First-principles data

the reaction H2O2* → 2 OH* on Rh(111) precovered with 2.5 Me-amd per nm², 1.57 nm² cell, Me-amd: N,N'-dimethylacetamidinate; harmonic transition-state theory on rev-vdW-DF2 (remark: this method missed its lab check on clean surfaces' barriers); log10 of the forward rate constant in s⁻¹ (200 °C): 11.9; log10 of the forward rate constant in s⁻¹ (300 °C): 12.0; log10 of the forward rate constant in s⁻¹ (400 °C): 12.0; log10 of the backward rate constant in s⁻¹ (300 °C, per site at unit coverages): -10.5
a-In-Zn-O (cation ratio In:Zn = 1:2), O atom (of a hydroxyl; neighbours Zn at 2.05 Å (which has 4 O), Zn at 2.10 Å (5 O), In at 2.30 Å (6 O); H at 0.969 Å; 0.97 Å from the defect) at interstitial H (charge +1; as a hydroxyl; nearest metals Zn at 2.4 Å, Zn at 2.5 Å, Zn at 2.6 Å, Zn at 2.7 Å and In at 2.7 Å), 1 eV broadening, energy scale calibrated to ZnO's measured peak; LAK with a full core hole on r2SCAN geometries (remark: not checked against measurements; a learned potential made the glass); peak cross-section of the O K-edge absorption (1st of 3 peaks): 1.25 Mb; peak cross-section of the O K-edge absorption (2nd of 3 peaks): 0.96 Mb; peak cross-section of the O K-edge absorption (3rd of 3 peaks): 0.51 Mb
o-Hf0.5Zr0.5O2 (Pca2₁, polar), (101) film at +1% biaxial strain, one quasi-random Hf16Zr16O64 cell, uniform polarization reversal with the polar and spacer layers swapping roles; r²SCAN (remark: not checked against measurements; another path to the same state is lower); switching barrier: 60.8 meV per formula unit
densified SiO2 glass, one NO molecule, at one cell's bottleneck, in a ring of 10 Si and 10 O atoms, centred 2.04 Å from the nearest atom of the undisturbed glass, closest contact N to O 2.23 Å; r2SCAN+rVV10 (remark: not checked against measurements; the glass is a bond-switching model; the search can miss sites where the gas takes an electron or reacts); barrier to permeation (highest point of the easiest path through the glass, relative to the free gas): 1.48 eV; barrier to diffusion (highest point of the easiest path through the glass, relative to the lowest site): 1.68 eV; zero-point correction to the barrier to permeation: 0.06 eV
amorphous In-Ga-Zn oxide (In:Ga:Zn = 4:1:1), O atom (bonded to 2 In and 1 Zn; 2.66 Å from the defect) at an O vacancy holding one H (charge -1; as H on metal; the missing O was bonded to 3 In; nearest metals In at 2.0 Å, In at 2.1 Å, In at 2.3 Å, In at 3.1 Å and In at 3.3 Å); r²SCAN (remark: not checked against measurements; a learned potential made the glass; metals trap two of the electrons, and in HSE06 such forms are almost never as stable as charge +1; includes a lasting rearrangement of the glass; without the cell's charged background, about 0.2 eV higher per unit of positive charge; with the core hole its sign may differ); initial-state O 1s binding-energy shift (relative to its element's mean in the defect-free film): -0.02 eV; initial-state O 1s binding-energy shift (relative to the same atom without the defect): 0.00 eV
rhombohedral AlLaO3, Mg replacing Al (Mg(Al)), net spin 3 μB at charge +2 and 2 μB at charge +1; DD-r2SCAN (remark: from an extrapolated curve; such barriers missed their lab check, and real ones can be far lower); classical capture barrier from the configuration-coordinate curves (hole capture at charge +1): 0.05 eV; Marcus capture barrier (hole capture at charge +1): 0.09 eV
a-In-Zn-O (cation ratio In:Zn = 1:3), Zn atom (bonded to 4 O; 3.42 Å from the defect) at an O vacancy (charge 0; the missing O was bonded to 2 In and 1 Zn; nearest metals In at 2.0 Å, In at 2.1 Å, Zn at 2.6 Å, Zn at 2.8 Å and Zn at 3.4 Å); HSE06 on r2SCAN geometries (remark: such values missed their lab check; a learned potential made the glass; it may ionize in a larger cell); quadrupole coupling C_Q of ⁶⁷Zn: 18.3 MHz
amorphous oxide with a metal composition of In:Ga:Zn = 1:1:4, Zn atom (neighbours O at 1.83, 2.02, 2.07 and 2.07 Å; nearest metal Zn at 2.60 Å; 2.44 Å from the defect) at interstitial H (charge +1; as a hydroxyl; nearest metals Zn at 2.4 Å, Zn at 2.4 Å, Zn at 2.5 Å, Zn at 2.7 Å and In at 2.7 Å); r2SCAN ΔSCF (remark: not checked against measurements; a learned potential made the glass; without the cell's charged background, about 0.2 eV higher per unit of positive charge); core-level Zn 2p binding-energy shift (relative to its element's mean in the defect-free film): 0.55 eV